r2SCAN run on PdPtAgSn (F-43m) finished: shortest Pd–Ag distance = 2.80 Å, shortest Pd–Sn distance = 2.80 Å, shortest Pt–Ag distance = 2.80 Å
r2SCAN+U run on CaNpF6 (Fm-3m) finished: shortest Np–F distance = 2.17 Å, shortest Ca–F distance = 2.25 Å
r2SCAN+U run on Ca2LaFe3O8 (Pmc21) finished: shortest Fe–O distance = 1.85 Å, shortest Ca–O distance = 2.30 Å, shortest La–O distance = 2.43 Å
r2SCAN run on lithium tantalate (LiTaO3) (C2/m) finished: shortest Ta–O distance = 1.82 Å, shortest Li–O distance = 1.85 Å
r2SCAN run on La4ZnIn (C2/m) finished: shortest La–Zn distance = 3.23 Å, shortest La–In distance = 3.37 Å
r2SCAN run on Ag2WO2F4 (Pbcn) finished: shortest W–O distance = 1.75 Å, shortest W–F distance = 1.91 Å, shortest Ag–F distance = 2.35 Å, shortest Ag–O distance = 2.39 Å
r2SCAN run on Pd3Au3Al (Cmmm) finished: shortest Pd–Al distance = 2.53 Å, shortest Au–Al distance = 2.65 Å, shortest Pd–Au distance = 2.71 Å, Au–Au nearest-neighbor distance = 2.83 Å
r2SCAN+rVV10 run on ordered W0.75Mo0.25Te0.5Se1.5 (P3m1) finished: shortest Mo–Se distance = 2.54 Å, shortest W–Se distance = 2.54 Å, shortest W–Te distance = 2.70 Å